| Crystal | Space group | System | Functional | Result |
|---|---|---|---|---|
| LiBi2NbO6 | P2_1/c | - | GGA-PBEsol | elastic-constant Debye temperature TD 340.3 K |
| antiperovskite Ca3SnO | Pm-3m | -1.5% biaxial strain parallel to (110) | HSE | computed band gap 0.3 eV |